Simulation summary

tetragonal Sc-Cu compound Sc<sub>3</sub>Cu<sub>2</sub>(101) surface (P4/mmm), film thickness 12.6 Å by r²SCAN+D3(BJ)-ATM -> density of states N(E) averaged over approximately E<sub>F</sub> ± 0.2 eV 0.967 states/eV per atom
tetragonal Ir-Cu compound IrCu(101) surface (P4/nmm), film thickness 10.1 Å by HSE06 -> density of states N(E) averaged over approximately E<sub>F</sub> ± 0.2 eV 0.569 states/eV per atom
Ba2CoB2O6 (C2/m), (100) surface, 8.3 Å film by PBEsol (remark: not the ground state) -> total magnetic moment per atom 0.27 μ_B/atom
VZn2CdGa3 (C2/m) by PET-MAD-S 1.6 (machine-learned potential) -> V/N 16.7 Å³ per atom
B2 thorium monoselenide(110) surface, film thickness 10.2 Å by TASK -> WF 0.87 eV
tetragonal V-Fe-Al compound VFe<sub>4</sub>Al<sub>3</sub> (P4/mmm), neutral vanadium vacancy (Vac<sub>V</sub>), 32 atoms/cell by PBEsol (remark: doubtful) -> total spin magnetic moment of the cell 9.035 Bohr magnetons
tetragonal Sc-Ru-Fe compound Sc<sub>4</sub>Ru<sub>3</sub>Fe(100) surface (I4/mmm), film thickness 11.2 Å by HSE06 -> WF 3.89 eV
tetragonal ordered CaTa<sub>0.5</sub>Nb<sub>1.5</sub>Ru<sub>3</sub> (I4mm) by AM05 (remark: doubtful: it includes the strain energy of another functional's geometry) -> energy relative to the composition-weighted average of CaNb<sub>2</sub>Ru<sub>3</sub> and CaTa<sub>2</sub>Ru<sub>3</sub> in their P4/mmm forms 0.641 meV per atom
B2 CoGa (Pm-3m), substitutional Si on the Ga site (Si<sub>Ga</sub>), site fraction 1/16 by r2SCAN (remark: doubtful) -> substitutional energy -0.90 eV
cubic Nb-Au compound Nb<sub>3</sub>Au (Pm-3n), substitutional Bi on the Nb site (Bi<sub>Nb</sub>), site fraction 1/24 by AM05 (remark: doubtful: it includes the strain energy of another functional's geometry) -> substitutional energy 1.06 eV
AlB2-type TiB2 (P6/mmm), Ge substituting for Ti, 1 in 8 by r²SCAN+rVV10 -> substitutional energy 7.60 eV
SnGeBi4Te8, sheet by HSE06 -> conduction band minimum below the vacuum level 4.22 eV
Ga5AlAs3Sb3 (Cm), Se substituting for As (site 3 of 3), 1 in 9 by r²SCAN+SOC (remark: doubtful: it includes the strain energy of another functional's geometry) -> substitutional energy 0.52 eV
monoclinic indium orthoniobate, substitutional P on the In site (P<sub>In</sub>), site fraction 1/4 by PET-OMat-S+D3(BJ) (machine-learned potential) -> substitutional energy 1.62 eV
monoclinic scandium chromium fluoride (Sc<sub>2</sub>CrF<sub>8</sub>) (C2/m), (110) slab, film thickness 10.2 Å by HSE06 -> mean nearest-neighbor separation 1.976 Å, z<sub>max</sub> − z<sub>min</sub> of the slab's atomic positions 11.05 Å, minimum interatomic distance 1.816 Å
tetragonal Au-In compound Au<sub>4</sub>In (I4/m) by r2SCAN -> lattice parameter a 6.620 Å, lattice parameter c 4.151 Å, crystallographic density D<sub>x</sub> 16.48 g cm⁻³, mean nearest-neighbor separation 2.920 Å, minimum interatomic distance 2.917 Å